{"formula": "AuRuLa4", "sg": "C2/c", "case": "(010) surface, 12.7 Å film", "xc": "r2SCAN+SOC", "density of states within about 0.2 eV of the Fermi level [states/eV per atom]": 1.045}
{"formula": "Hf6ZnSn2", "sg": "P-62m", "case": "(10-10) surface, 19.8 Å film", "xc": "r2SCAN+SOC", "density of states within about 0.2 eV of the Fermi level [states/eV per atom]": 0.854}
{"formula": "IrCa6Sr2", "sg": "Fm-3m", "case": "(111) surface, 19.5 Å film", "xc": "hybrid DFT (HSE06)", "remark": "doubtful", "density of states within about 0.2 eV of the Fermi level [states/eV per atom]": 0.634}
{"formula": "AlGa2Pt2", "sg": "P-3m1", "case": "(10-10) surface, 11.0 Å film", "xc": "hybrid DFT (HSE06)", "density of states within about 0.2 eV of the Fermi level [states/eV per atom]": 0.269}
{"formula": "Al2Ag2La", "sg": "P4/nmm", "xc": "DFT (r2SCAN)", "density of states within about 0.2 eV of the Fermi level [states/eV per atom]": 0.586}
{"formula": "IrRuSc2", "sg": "Fm-3m", "case": "(110) surface, 4.5 Å film", "xc": "DFT (PBEsol)", "density of states within about 0.2 eV of the Fermi level [states/eV per atom]": 1.187}
{"formula": "ZrBaP2", "sg": "R-3m", "xc": "optB86b-vdW", "density of states within about 0.2 eV of the Fermi level [states/eV per atom]": 0.182, "mean Fermi velocity [10⁵ m/s]": 5.027}
{"formula": "ZrVSe4", "sg": "P2/m", "case": "sheet, 1 layer", "xc": "HISS", "density of states within about 0.2 eV of the Fermi level [states/eV per atom]": 0.235, "spin polarisation near the Fermi level [%]": 45.34, "largest spin moment on one atom [μB]": 1.870}
{"formula": "Rh3Si", "sg": "I4/mcm", "xc": "HSEsol", "density of states within about 0.2 eV of the Fermi level [states/eV per atom]": 0.609}
{"formula": "L12 Pt3V", "case": "(311) surface, 7.0 Å film", "xc": "DFT (r2SCAN)", "density of states within about 0.2 eV of the Fermi level [states/eV per atom]": 0.818, "spin polarisation near the Fermi level [%]": 40.60, "largest spin moment on one atom [μB]": 1.754}
{"formula": "IrZrBa", "sg": "P4/nmm", "case": "(100) surface, 9.3 Å film", "xc": "DFT (r2SCAN)", "density of states within about 0.2 eV of the Fermi level [states/eV per atom]": 1.110}
{"formula": "WCs2Br6", "sg": "Fm-3m", "case": "(111) surface, 12.2 Å film", "xc": "mBEEF", "density of states within about 0.2 eV of the Fermi level [states/eV per atom]": 1.532}